DFT results

We ran ωB97X-D3(BJ) on gaseous SiFCl2I (name: dichlorofluoroiodosilane) and found that its angle F-Si-I is 109 degrees.